DFT results

According to r²SCAN+rVV10, C<sub>3</sub>F<sub>4</sub> (Pbcn) has an energy separation ΔE to the next valence band of 0.00 eV.
At the r²SCAN+rVV10 level, Bi<sub>2</sub>PbS<sub>2</sub>Se<sub>2</sub> (R-3m) shows an energy separation ΔE to the next valence band of 0.77 eV.
According to r2SCAN meta-GGA, Ca<sub>5</sub>F<sub>12</sub>Li<sub>2</sub> (C2/m) has an energy separation ΔE to the next valence band of 0.01 eV.
At the r2SCAN meta-GGA level, As<sub>2</sub>O<sub>8</sub>ScY (I-4m2) shows an energy separation ΔE to the next valence band of 0.05 eV.
At the r²SCAN+rVV10 level, Br<sub>8</sub>Cd<sub>3</sub>Ge (R-3m) shows an energy separation ΔE to the next valence band of 0.84 eV.
According to r2SCAN meta-GGA, BaGa<sub>2</sub>O<sub>6</sub>Ti (C2/c) has an energy separation ΔE to the next valence band of 0.04 eV.
At the r2SCAN meta-GGA level, KBeAs (Pnma) shows an energy separation ΔE to the next valence band of 0.00 eV.
According to r²SCAN+rVV10, In<sub>2</sub>S<sub>5</sub>Sn (P1) has an energy separation ΔE to the next valence band of 0.23 eV.
According to r²SCAN+rVV10, Lu<sub>2</sub>S<sub>2</sub>Se (Immm) has an energy separation ΔE to the next valence band of 0.05 eV.
At the r²SCAN+rVV10 level, SrBi3O4Cl3 (I4mm) shows an energy separation ΔE to the next valence band of 0.72 eV.
At the r2SCAN meta-GGA level, Ag<sub>5</sub>F<sub>8</sub>Li<sub>3</sub> (R-3m) shows an energy separation ΔE to the next valence band of 0.00 eV.
According to r2SCAN meta-GGA, SrIr2As2 (P3221) has an energy separation ΔE to the next valence band of 0.29 eV.
According to r²SCAN+rVV10, C12H22O6Zn (P-1) has an energy separation ΔE to the next valence band of 0.13 eV.
According to r²SCAN+rVV10, Br<sub>6</sub>CeLiTl (P-31c) has an energy separation ΔE to the next valence band of 0.42 eV.
According to r²SCAN+rVV10, C<sub>10</sub>H<sub>13</sub>Cl<sub>2</sub>N<sub>3</sub>O<sub>4</sub> (P-1) has an energy separation ΔE to the next valence band of 0.00 eV.
According to r2SCAN meta-GGA, Ga<sub>2</sub>MgN<sub>4</sub>Sn (I-42m) has an energy separation ΔE to the next valence band of 0.00 eV.